According to TASK, a near-interface O vacancy in a-Al$_2$O$_3$/β-Ga$_2$O$_3$($\bar{2}$01) (3.1 Å into the amorphous Al2O3 from interface 1, at a site bonded to 3 Al) (remark: one site in one model; a metastable level in HSE06; the same calculation in HSE06 missed its lab check) has an E(+1/0) − E$_V$(β-Ga$_2$O$_3$) of 3.80 eV. According to HISS, interstitial H near the β-Ga$_2$O$_3$($\bar{2}$01)/a-SiO$_2$ interface (5.2 Å into the β-Ga2O3 from interface 2, bonded to 1 O at charge +1, bonded to 2 Ga at charge -1) (remark: one site in one model; one charge is only metastable; the H stays a proton, with its electrons on the stack's own atoms; its depth differs with its charge; the same calculation in HSE06 missed its lab check) has an E(+1/0) − E$_V$(β-Ga$_2$O$_3$) of 5.61 eV.